- C40 VSi2 (P6422): MS2 spin moment of V 0.00 μB
- α-VIr: revTPSS spin moment of V 0.00 μB
- cubic Laves phase HfV2: DFT (PBEsol) spin moment of V 0.00 μB
- Magnéli phase tetravanadium heptoxide: optB86b-vdW spin moment of V 1.24 μB